Simulation summary

According to DD-r²SCAN, a lattice vacancy complexed with hydrogen in an interstitial position in diamond-cubic germanium (net spin 1 μB at charge -2 and 0 μB at charge -3) (remark: less sure for a partly filled level; such barriers missed their lab check, and real ones can be far lower) has a Marcus capture barrier (electron capture at charge -2) of 0.02 eV and a Marcus capture barrier (hole capture at charge -3) of 1.46 eV.
According to ωB97M-V//PBE0-D3(BJ), the gas-phase reaction InCl3 → InCl2 + Cl (remark: not checked against measurements) has a bond dissociation enthalpy at 298 K of 361.9 kJ/mol, a Gibbs energy of reaction at 298 K and 1 bar of 320 kJ/mol, a Gibbs energy of reaction at 500 K and 1 bar of 291 kJ/mol and a Gibbs energy of reaction at 700 K and 1 bar of 261 kJ/mol.
At the r2SCAN level, wurtzite-type Al0.75Sc0.25N with yttrium substituted on 16.7% of the cation sites ((0001) film at -1% biaxial strain, one quasi-random Al28Sc12Y8N48 cell) (remark: not checked against measurements) shows a static permittivity perpendicular to c (at fixed strain) of 10.25 and a static permittivity along c (at fixed strain) of 13.73.
According to HSE06 on r²SCAN geometries, an In atom (neighbours O at 2.06, 2.09 and 2.09 Å; nearest metal Zn at 3.05 Å; 1.82 Å from the defect) with the most spin in its sphere at an O vacancy (charge +1; the missing O was bonded to 1 In, 1 Ga and 2 Zn; nearest metals In at 1.8 Å, Zn at 2.4 Å, Zn at 2.4 Å, Ga at 2.7 Å and Zn at 3.4 Å) in amorphous mixed oxide of indium, gallium and zinc in the atomic proportions 1:1:2 (remark: a learned potential made the glass; this form is never the stable one in HSE06) has a net s spin on the atom (in its PAW sphere) of 0.171 electrons, a net p spin on the atom (in its PAW sphere) of 0.109 electrons and a net d spin on the atom (in its PAW sphere) of 0.001 electrons.
According to transition-state theory on optB88-vdW//r²SCAN+rVV10, the reaction [C2H5O]* + MoCl5 → Cl* + [C2H5O]MoCl4 at a full inhibitor layer of ethanol (bound by EtOH + OH* → C2H5O* + H2O; 4.7 per nm²) on amorphous Ta2O5 with 4.7 OH per nm² (1.27 nm² cell, gas at 10 Pa) (remark: not checked against measurements; a higher saddle may lie on the way; from a constrained structure, not a true saddle; in the adsorbed product the ligand only bridges to the surface; one patch of a glass that a learned potential made; the products lie above the transition state; the slab has a lower form; the top may be a constrained point on the way into the layer; with estimated vibrations) has a log10 of the net rate per site in s⁻¹, ignoring competing reactions (250 °C) of 3.0, a log10 of the net rate per site in s⁻¹, ignoring competing reactions (400 °C) of 2.2 and a log10 of the net rate per site in s⁻¹, ignoring competing reactions (550 °C) of 1.7.
At the rev-vdW-DF2 level, the dissociation of adsorbed cyclo[CH(O)CHCHCHCH] into adsorbed Cp and O on Ru(10-15) (remark: this method missed its lab check) shows an activation barrier from the adsorbed reactant of 0.17 eV.
At the HSE06 level, LuPtGe in Pnma, orthorhombic (r2SCAN structure, axes b < a < c) shows a ballistic conductance per area (across the (001) plane) of 0.319 ×10¹⁵ S/m², a ballistic conductance per area (across the (100) plane) of 0.390 ×10¹⁵ S/m², a ballistic conductance per area (across the (010) plane) of 0.554 ×10¹⁵ S/m², a ballistic conductance per area (across the (110) plane) of 0.506 ×10¹⁵ S/m², a ballistic conductance per area (across the (101) plane) of 0.365 ×10¹⁵ S/m² and a ballistic conductance per area (across the (011) plane) of 0.510 ×10¹⁵ S/m².
At the HSE06 level, an O vacancy holding one H in amorphous InGaZnO4 of low density (4.75 g/cm³) (mean over sites) (remark: a learned potential made the glass; not checked against measurements) shows a lowest single-hop barrier (charge +1, from H on metal to a hydroxyl) of 1.23 eV and a lowest single-hop barrier (charge +1, H moves among the metals) of 1.58 eV.
At the r2SCAN level, an O vacancy in an W(110)/amorphous SiO2/W(110) stack with 1.8 more O per nm² (8.0 Å from the electrode's outer plane at interface 2, in the amorphous SiO2, at a site bonded to 2 Si, 8.8×10¹³ per cm²) (remark: one site in one model; includes a wider rearrangement of the stack; not checked against measurements) shows a formation energy at the electrode's Fermi level (against O2 molecules) of 5.86 eV, a scavenging energy to move this site's O into the electrode (negative if favourable) (between the electrode's inner atoms) of 6.27 eV and an energy to move this site's O to the nearer interface (negative if favourable) of 1.74 eV.
According to HSE06, vacancy-compensated Sr-doped Pca2₁ HfO2, Sr on 3.12% of cation sites and vacancies on 1.56% of O sites (stress-free, one quasi-random Hf31SrO63 cell, single domain, axis 1 the long one and 3 along the polarization as counted from fluorite) (remark: not checked against measurements) has an elastic constant C44 of 94 GPa, an elastic constant C55 of 83 GPa and an elastic constant C66 of 122 GPa.
According to non-spin-polarized r²SCAN+rVV10//rev-vdW-DF2 in VASP, the reaction NH2* + O* → NH* + OH* on TiN(100) (remark: the same calculation in rev-vdW-DF2 missed its lab check; these minima needn't be the lowest) has a forward barrier from the local minimum just before the transition state of 0.663 eV and a reverse barrier from the local minimum just after the transition state of 0.109 eV.
According to scalar-relativistic r²SCAN, an isolated pair of neutral Rb and Mo atoms (lowest electronic state found, the interaction energy over the bare nuclei's repulsion) (remark: not checked against measurements; the basis may hold a barely bound electron too tightly) has a screening function (0.35 Å apart) of 0.101.
At the scalar-relativistic PBE0 level, an isolated neutral Ar–Sr atom pair (lowest electronic state found, spin-unrestricted) (remark: unlike r2SCAN's) shows a net number of unpaired spins (1.1 Å apart) of 2.
According to CCSD(T)//ωB97X-D3(BJ), the gas-phase dissociative electron attachment e⁻ + CF3CF2CH3 → CH3CFCF3 + F⁻ (parent molecule: 1,1,1,2,2-pentafluoropropane) (remark: not checked against measurements) has a thermochemical threshold energy at 0 K of 1.76 eV.
According to rev-vdW-DF2, the reaction SiN* → N* + Si* on Si-terminated tetragonal MoSi2(112) (remark: not checked against measurements; the surface itself rearranges) has a reaction energy (each species adsorbed separately) of 0.04 eV.
At the harmonic transition-state theory on optB88-vdW//rev-vdW-DF2 level, the reaction Ir(EtCp)(cod)* + O* → Ir(cyclo[C(CHCH3)CHCHCHCH])(cod)* + OH* on Ir(111) (cod: 1,5-cyclooctadiene) (remark: the same calculation in rev-vdW-DF2 missed its lab check on barriers) shows a log10 of the forward rate constant in s⁻¹ (200 °C, per site at unit coverages) of 1.3, a log10 of the forward rate constant in s⁻¹ (300 °C, per site at unit coverages) of 3.4, a log10 of the forward rate constant in s⁻¹ (400 °C, per site at unit coverages) of 5.0 and a log10 of the backward rate constant in s⁻¹ (300 °C, per site at unit coverages) of -16.7.
At the r²SCAN+rVV10 level, the etch step (*N)2(*NH)SiF + HF(g) + NH3(g) → (*N)(*NH)SiF2 + *NH + NH3(g) (HF breaking the Si-N back bond (to *N), with NH3 as the proton's relay) on β-Si3N4(0001) (OH: 6.0 nm⁻², NH: 6.0 nm⁻²) (1.50 nm² cell) (remark: not checked against measurements; the surface is metastable, as it has a lower form) shows a co-adsorption energy of both molecules before reaction (negative if bound) of -1.41 eV, a reaction energy (from the separated reactants to the separated products) of -0.13 eV, a reaction energy (from the separated reactants to the separated products, at the best site found) of -0.28 eV and a reaction energy (from the separated reactants to the adsorbed products, before desorption) of -0.56 eV.
At the ωB97X-D3(BJ) level, the transition state of the gas-phase silylation RhH(CO)4 + SiH4 → Rh(SiH3)(CO)4 + H2 (singlet path) shows a Rh-H distance (breaking bond) of 1.67 Å, a Rh-H Mayer bond order (breaking bond) of 0.54, a H-Si distance (breaking bond) of 1.65 Å, a H-Si Mayer bond order (breaking bond) of 0.60, a Rh-Si distance (forming bond) of 2.58 Å and a Rh-Si Mayer bond order (forming bond) of 0.53.
At the r²SCAN ΔSCF level, an indium interstitial in cubic indium phosphide in F-43m, cubic (charge +1, atom: In with 4 P at 2.53 to 2.69 Å and 1 In at 3.09 Å, bonded to the defect's own In) (remark: such values missed their lab check, which had only other elements; one k-point can split like atoms by about 0.3 eV) shows a core-level In 3d binding-energy shift (relative to the perfect crystal) of 0.39 eV, an initial-state part of the In 3d shift (relative to the perfect crystal) of 0.45 eV and a final-state (screening) part of the In 3d shift (relative to the perfect crystal) of -0.06 eV.
According to LDA, polar o-HfO2 co-doped with cation-site Nb (3.12%) and anion-site N (1.56%) (stress-free, one quasi-random Hf31NbO63N cell, single domain, axis 1 the long one and 3 along the polarization as counted from fluorite) (remark: not checked against measurements) has an elastic constant C11 of 430 GPa, an elastic constant C22 of 419 GPa, an elastic constant C33 of 407 GPa, an elastic constant C23 of 142 GPa, an elastic constant C13 of 135 GPa and an elastic constant C12 of 171 GPa.
According to r²SCAN+rVV10//rev-vdW-DF2, NH3* dissociation to NH2* + H* at the (0001) surface of cobalt (remark: not checked against measurements) has a reaction energy (each species adsorbed separately) of -0.19 eV.
According to PBEsol ΔSCF on r²SCAN+rVV10 geometries, a C atom (in C4H12NSi; bonded to 3 H and C; one of 2 alike) of reacted SiH3(NEt2) (split into C4H12NSi (on Al and O) and H (on Al)) on bare (0001) surface of α-Al2O3 (coverage 0.73 per nm²) (remark: not checked against measurements; other products may be lower) has a core-level C 1s binding-energy shift (relative to C bonded to 3 H and C in gaseous SiH3(NEt2)) of -0.51 eV.
According to ωB97M-V//ωB97X-D3(BJ), the gas-phase dissociative ionization e⁻ + n-C3F7 → C3F6 + F⁺ + 2 e⁻ (parent molecule: heptafluoropropyl radical) (remark: not checked against measurements) has a thermochemical threshold energy at 0 K of 19.94 eV.
At the harmonic transition-state theory on RPBE//rev-vdW-DF2 level, the dissociation of adsorbed Co(CO)3 into adsorbed Co(CO)2 and CO on the Si-terminated CoSi2(111) surface (remark: no saddle, as the path falls straight to the products) shows a log10 of the forward rate constant in s⁻¹ (200 °C) of 8.6, a log10 of the forward rate constant in s⁻¹ (300 °C) of 9.2, a log10 of the forward rate constant in s⁻¹ (400 °C) of 9.6 and a log10 of the backward rate constant in s⁻¹ (300 °C, per site at unit coverages) of 1.0.
At the ωB97M-V/SMD//B3LYP-D4 level, the reaction of NH3 with Si(OH)2(GeH3)2 in water to give Si(OH)2(NH2)(GeH3) and GeH4 (undissociated molecules at 1 mol/L in pure water, no explicit solvent) (remark: checked against only a few measurements) shows a Gibbs energy of reaction at 25 °C of -64.0 kJ/mol and an electronic energy of reaction of -58.7 kJ/mol.
According to optB88-vdW//r²SCAN+rVV10, the reaction [C2H5O]* + MoCl5 → Cl* + [C2H5O]MoCl4 at a full inhibitor layer of ethanol (bound by EtOH + OH* → C2H5O* + H2O; 4.1 per nm²), less one molecule per cell, on amorphous TiO2 surface bearing 4.1 OH groups per nm² (1.46 nm² cell) (remark: not checked against measurements; one patch of a glass that a learned potential made) has a reaction energy (from the separated reactants to the separated products) of -0.36 eV.
According to HISS, oxygen vacancy with 2 incorporated hydrogen atoms near the interface of amorphous Al2O3 on amorphous InGa3Zn2O8 (0.8 Å into the amorphous InGa3Zn2O8 from interface 2) (remark: one site in one model; the glass itself may hold the carrier; the passivant doesn't stay bonded at the defect; an unsure charge correction; the same calculation in HSE06 missed its lab check) has a transition level above valence band of amorphous InGa3Zn2O8 (+4/+2) of 3.60 eV.
According to r2SCAN, an O atom (bonded to 3 Ga at 1.81 to 2.02 Å) in amorphous Ga2O3 (defect-free, quenched sample 1) (remark: such values missed their lab check; a learned potential made the glass) has a quadrupole coupling C_Q of ¹⁷O of 5.33 MHz and a field-gradient asymmetry η of 0.81.
According to RPBE//rev-vdW-DF2, the reaction Rh(EtCp)(cod)* → Rh(cyclo[C(CHCH3)CHCHCHCH])(cod)* + H* on Rh(111) precovered with 1.3 (EtCp) per nm² (1.57 nm² cell, cod: 1,5-cyclooctadiene) (remark: any barrier to entering the layer is left out) has an energy of the transition state relative to the gas-phase reactant of 1.74 eV.
At the transition-state theory on optB88-vdW//r²SCAN+rVV10 level, Co(CO)3(NO) adsorbed on bare Cu(111) surface (0.88 nm² cell, gas at 10 Pa) (remark: not checked against measurements) shows a log10 of the equilibrium fractional coverage by the intact molecule, ignoring reactions (250 °C) of -9.2.
According to transition-state theory on r²SCAN+rVV10, the reaction Si-C + H2 → Si-H + H-C of one molecule with one Si-C bond in Si28B24N54C8H10 model of amorphous SiBCN with 8 at.% hydrogen (at one 1.9 Å bond picked as typical, with the attacked Si bonded to 2 N and 2 C, and the leaving C to 2 B and 2 Si at angles of 95°, 115° and 130° to the bond) (remark: not checked against measurements; the glass is a bond-switching model; other bonds change too; no tunnelling or back reaction) has a log10 of the prefactor in s⁻¹ (including the zero-point term, 25 °C) of 14.1, a log10 of the prefactor in s⁻¹ (including the zero-point term, 400 °C) of 13.5 and a log10 of the prefactor in s⁻¹ (including the zero-point term, 900 °C) of 13.3.
According to LAK on r²SCAN geometries, an O atom (bonded to 2 In and 2 Zn at 1.91 to 2.30 Å) in amorphous mixed oxide of indium, gallium and zinc in the atomic proportions 5:1:6 (defect-free, quenched sample 2) (remark: such values missed their lab check; a learned potential made the glass) has a quadrupole coupling C_Q of ¹⁷O of 2.99 MHz.